* AlIn₂N₃ (Cmc2₁), Zn incorporated on the In sublattice: r2SCAN, against HSE06's band edges distance of the deepest charge transition level from the closer band edge 0.58 eV, dopant acceptor ionization energy E_A − E_V 0.58 eV